LDA run on RhCo6Ni5 (#156) finished: DOS within ~0.4 eV of E_F = 1.264 states/eV per atom, spin polarisation near the Fermi level = -51.16 %, highest spin magnetic moment among all atomic sites = 1.613 Bohr magnetons